formula & symmetry & method & remark & calculated band gap E$_g$ [eV] \\
\hline
DyPt2Si & No. 62 & PBE & 4f levels left out & 0.0 \\
BaRbBr$_3$ & Pnma & r2SCAN & - & 5.0 \\